Computed values

When hexagonal FeInO3 [P63/mmc] (at 300 K) is calculated with r2SCAN+U, the frequency at 50% cumulative lattice thermal conductivity is 75 cm⁻¹ and the frequency at 90% cumulative lattice thermal conductivity is 219 cm⁻¹.
When rock salt niobium(IV) carbide [Fm-3m, No. 225] (for T = 600 K) is calculated with r2SCAN, the frequency at 50% cumulative lattice thermal conductivity is 157 cm⁻¹ and the frequency at 90% cumulative lattice thermal conductivity is 209 cm⁻¹.
When the lanthanum titanium sulfide La2TiS5 [Pnma, No. 62] (for T = 300 K) is calculated with r2SCAN, the frequency at 50% cumulative lattice thermal conductivity is 47 cm⁻¹ and the frequency at 90% cumulative lattice thermal conductivity is 128 cm⁻¹.
We ran r2SCAN on Cl3La3O6W [P63/m, No. 176] (for T = 600 K) and found that its frequency at 50% cumulative lattice thermal conductivity is 52 cm⁻¹ and its frequency at 90% cumulative lattice thermal conductivity is 353 cm⁻¹.
We ran r2SCAN on MgGaRhO4 [Imma] (at 600 K) and found that its frequency at 50% cumulative lattice thermal conductivity is 89 cm⁻¹ and its frequency at 90% cumulative lattice thermal conductivity is 215 cm⁻¹.
When FePdPt2O6 [Cmmm] (at 600 K) is calculated with r2SCAN+U, the frequency at 50% cumulative lattice thermal conductivity is 83 cm⁻¹ and the frequency at 90% cumulative lattice thermal conductivity is 211 cm⁻¹.
When FGaO4S [C2/c, No. 15] (for T = 600 K) is calculated with r2SCAN, the frequency at 50% cumulative lattice thermal conductivity is 72 cm⁻¹ and the frequency at 90% cumulative lattice thermal conductivity is 322 cm⁻¹.
When the mercury cadmium sulfide HgCd2S3 [Cc, No. 9] (for T = 300 K) is calculated with r2SCAN+rVV10, the frequency at 50% cumulative lattice thermal conductivity is 38 cm⁻¹ and the frequency at 90% cumulative lattice thermal conductivity is 104 cm⁻¹.
When B11 TiAu [P4/nmm] (at 600 K) is calculated with r2SCAN, the frequency at 50% cumulative lattice thermal conductivity is 55 cm⁻¹ and the frequency at 90% cumulative lattice thermal conductivity is 201 cm⁻¹.
When half-Heusler BiNiY (for T = 600 K) is calculated with r2SCAN, the frequency at 50% cumulative lattice thermal conductivity is 67 cm⁻¹ and the frequency at 90% cumulative lattice thermal conductivity is 96 cm⁻¹.
When Li2BeSiO4 [Pc] (at 300 K) is calculated with r2SCAN, the frequency at 50% cumulative lattice thermal conductivity is 114 cm⁻¹ and the frequency at 90% cumulative lattice thermal conductivity is 238 cm⁻¹.
We ran r2SCAN on the erbium nickel gallium sulfide Er3NiGaS7 [P63, No. 173] (for T = 300 K) and found that its frequency at 50% cumulative lattice thermal conductivity is 35 cm⁻¹ and its frequency at 90% cumulative lattice thermal conductivity is 86 cm⁻¹.